At the r2SCAN meta-GGA level, Al_Ge (site 4 of 8) in SnGe₈C (Cm, #8) (1 in 24) shows a density of states within about 0.4 eV of the Fermi level of 0.115 states/eV per atom.

At the HSE06 hybrid DFT level, Zr substituting for Ta in TaCoNiAl (F-43m) (1 in 8) shows a density of states within about 0.4 eV of the Fermi level of 0.341 states/eV per atom, a spin polarisation near the Fermi level of -20.26 %, a net spin moment of the cell of 17.07 μB and a largest spin moment on one atom of 1.728 μB.

According to DFT (PBEsol), ZnScMg₂ (P4mm, #99) has a density of states within about 0.4 eV of the Fermi level of 0.681 states/eV per atom.

At the vdW-DF-cx level, Y_Bi× in Bi₂AuY (P4/mmm, #123) (32-atom cell) shows a density of states within about 0.4 eV of the Fermi level of 0.443 states/eV per atom.

At the BEEF-vdW level, InPd₂Hf (P4/mmm, #123) shows a density of states within about 0.4 eV of the Fermi level of 0.508 states/eV per atom.

According to DFT-LDA, TaV5Rh2 (P-4m2) has a density of states within about 0.4 eV of the Fermi level of 1.011 states/eV per atom.

According to v2-sregTM, Zn substituting for Si (site 2 of 3) in La2VPt3Si4 (P-4m2) (1 in 16) has a density of states within about 0.4 eV of the Fermi level of 0.566 states/eV per atom, a spin polarisation near the Fermi level of 12.25 % and a largest spin moment on one atom of 1.688 μB.

According to r2SCAN meta-GGA, Ta_Mo in majindeite (Mo₃Mg₂O₈) (1 in 6) (remark: doubtful: a label or description may not fit the structure that was computed) has a density of states within about 0.4 eV of the Fermi level of 0.136 states/eV per atom.

At the HSE06 hybrid DFT level, Si_In (6-fold site) in In₂AgNi₃ (P-6m2, #187) (1 in 12) shows a density of states within about 0.4 eV of the Fermi level of 0.404 states/eV per atom.

At the optB86b-vdW level, InLa₂Si₂ (P4/mbm, #127) shows a density of states within about 0.4 eV of the Fermi level of 0.481 states/eV per atom.

At the DFT (PBEsol) level, Sn_Ti in Cr₂Ti (Fd-3m, #227) (1 in 8) shows a density of states within about 0.4 eV of the Fermi level of 0.722 states/eV per atom.

According to AM05, V_Pt× (site 3 of 4) in InCu₂Pt₉ (P4/mmm, #123) (24-atom cell) has a density of states within about 0.4 eV of the Fermi level of 0.886 states/eV per atom.

According to HSE06 hybrid DFT, P_N (next to 3 Ga and 1 In) in Ga₃InN₃As (Cm, #8) (1 in 12) has a density of states within about 0.4 eV of the Fermi level of 0.044 states/eV per atom.

At the HISS level, Al_Ni× in Al₄NiRh₃ (P4/mmm, #123) (32-atom cell) shows a density of states within about 0.4 eV of the Fermi level of 0.200 states/eV per atom.

At the DFT-LDA level, CoIrTa (P6₃/mmc, #194) shows a density of states within about 0.4 eV of the Fermi level of 0.653 states/eV per atom.

At the DFT (PBEsol) level, Na substituting for Sr in SrCuZn3 (C2/c) (1 in 6) shows a density of states within about 0.4 eV of the Fermi level of 0.478 states/eV per atom.

According to r2SCAN meta-GGA, Ca_Sr in Ru₂SrGeP (I4mm, #107) (11.1% Ca) has a density of states within about 0.4 eV of the Fermi level of 0.431 states/eV per atom.

According to DFT (PBEsol), V_Ti× (site 4 of 4) in Al₉NiRu₂Ti₄ (P4mm, #99) (32-atom cell) has a density of states within about 0.4 eV of the Fermi level of 0.655 states/eV per atom.

At the r2SCAN-L level, V_In× in InAg₂Zr (Fm-3m, #225) (32-atom cell) shows a density of states within about 0.4 eV of the Fermi level of 0.402 states/eV per atom.

According to SOGGA, MgCdCu2O4 (Cmmm) has a density of states within about 0.4 eV of the Fermi level of 0.390 states/eV per atom.

At the HSE06 hybrid DFT level, Au_Ga× (site 2 of 3) in Ga₄Au₃IrLa₂ (P-4m2, #115) (30-atom cell) shows a density of states within about 0.4 eV of the Fermi level of 0.454 states/eV per atom.

At the HSE06 hybrid DFT level, Bi_Ti in Ti₆N₂O (P-31m, #162) (5.56% Bi) shows a density of states within about 0.4 eV of the Fermi level of 0.354 states/eV per atom.

According to HSE06 hybrid DFT, Cu₃AsSSe₃ (Cm, #8) has a density of states within about 0.4 eV of the Fermi level of 0.026 states/eV per atom.

At the r2SCAN+rVV10 level, Ag substituting for Ni in RhNi2Al3 (P4/mmm) (1 in 8) shows a density of states within about 0.4 eV of the Fermi level of 0.371 states/eV per atom.